Computed values

| Compound | Symmetry | System | Method | Remark | Result |
|---|---|---|---|---|---|
| ZrAg4 | I4/m | - | DFT (PBEsol) | - | volume 17.4 Å³/atom |
| MgHfO3 | R-3, #148 | neutral hafnium self-interstitial, supercell of 40 atoms | r2SCAN+D3(BJ) | doubtful: differences from other cells or methods may come from unequal k-meshes, smearings or other settings | largest spin moment on one atom 0.482 μB |
| α-MoB2 | P6/mmm, #191 | zirconium on the molybdenum site, 1/18 substitution | r2SCAN meta-GGA | - | lattice constant a 3.030 Å; lattice constant c 3.327 Å; mean distance from the doped site to its 12 nearest neighbours 2.441 Å; change in volume per atom 0.940 % |
| Co2AuAgSn4 | P2/m, #10 | neutral silver vacancy, supercell of 32 atoms | SG4 | - | density of states within about 0.4 eV of the Fermi level 0.685 states/eV per atom |
| HfNbMnCo(110) slab | F-43m, #216 | 4.3 Å slab | r2SCAN meta-GGA | - | density of states within about 0.2 eV of the Fermi level 0.862 states/eV per atom; spin polarisation near the Fermi level -44.25 %; largest spin moment on one atom 3.157 μB |
| TaSn3S8 | C2/m, #12 | - | MACE-MPA-0 (machine-learned potential) | doubtful: it includes the strain energy of another functional's geometry | formation energy -0.51 eV/atom |
| BaZnIn4 | Cmcm | (110) surface, 4.5 Å film | DFT (PBEsol) | - | surface energy 0.66 J/m2 |
| CdZn4Te5 | I-4 | (100) surface, 19.4 Å film | HSE06 hybrid DFT | - | surface energy 0.54 J/m2 |
| In3GaAlSb5(100) slab | Imm2, #44 | 9.0 Å slab | r2SCAN meta-GGA | - | electron affinity 3.96 eV |
| Co2AlSi2 | P-3m1 | Li substituting for Al, 1 in 6 | DFT (PBEsol) | - | density of states within about 0.4 eV of the Fermi level 0.422 states/eV per atom |
| Y4Ir2Pd(0001) slab | R-3m, #166 | 15.6 Å slab | r2SCAN+SOC | - | density of states within about 0.2 eV of the Fermi level 0.585 states/eV per atom |
| Ti3IrCo2 | P-3m1, #164 | - | vdW-DF-cx | doubtful: it includes the strain energy of another functional's geometry | formation energy -0.59 eV/atom |
| BiTeSe4 | P-1, #2 | atomically thin sheet, layer number N = 1 | HSE06+D3(BJ) | - | work function 6.11 eV |
| Pb4SnSSe4 | R3m, #160 | chlorine on the sulfur site, 1/4 substitution | HSE06 hybrid DFT | - | computed widest gap near the Fermi level 0.681 eV; computed gap between filled and empty levels 0.000 eV |
| VCrIrSi(110) slab | F-43m, #216 | 8.2 Å slab | DFT (PBEsol) | - | mean distance to the nearest neighbour 2.476 Å; distance between the film's outermost nuclei 6.412 Å; shortest distance between two atoms 2.448 Å |
| TiMo4S8Se2 | Cm, #8 | atomically thin sheet, layer number N = 1 | r2SCAN meta-GGA | doubtful: it includes the strain energy of another functional's geometry | formation energy -0.98 eV/atom |
| La2PAs | P4/mmm | - | DFT (PBEsol) | - | density of states within about 0.2 eV of the Fermi level 0.110 states/eV per atom; shear modulus (Hill average) 44.37 GPa; Young's modulus (Hill average) 111.1 GPa; elastic constant C11 130.6 GPa; elastic constant C12 68.99 GPa; elastic constant C13 24.30 GPa |
| MgAg3Ga3 | - | (10-11)-cut slab, with a thickness of about 13 Å, orientation given in the ordered crystal's own axes | SOGGA | - | work function 4.33 eV |
| SrZn3Ga | I4mm, #107 | neutral zinc vacancy (5-fold site), supercell of 25 atoms | r2SCAN meta-GGA | - | mean outward shift of the defect site's first shell of neighbours 0.011 Å; largest shift of a host atom 0.312 Å |
| Ta6Ru5Rh | - | (100) film, about 12 Å thick ({110} on the underlying tetragonal axes), with Fe for the outermost Ru | r2SCAN meta-GGA | - | net magnetic moment 0.21 μB/atom |
| Al4Ga2AsP5 | P1, #1 | - | r2SCAN meta-GGA | - | density 3.176 g/cm³; mean distance to the nearest neighbour 2.371 Å; lattice constant a 6.717 Å; lattice constant b 6.718 Å; lattice constant c 7.470 Å; mean distance from Ga to its 4 nearest neighbours 2.379 Å |
| AuSb2F12 | P-1, #2 | neutral fluorine vacancy (site 6 of 6), supercell of 30 atoms | rVV10 | doubtful: the average over energy may be far from the value at the Fermi level itself, and can even change the other way | density of states within about 0.4 eV of the Fermi level 0.197 states/eV per atom |
| MoRu3Si2 | P4/mmm, #123 | - | PET-OMAD-S (machine-learned potential) | - | formation energy -0.52 eV/atom |
| Mg3Y2Cu | R-3m, #166 | neutral antisite magnesium on the copper sublattice, supercell of 24 atoms | DFT-LDA | - | density of states within about 0.4 eV of the Fermi level 0.970 states/eV per atom |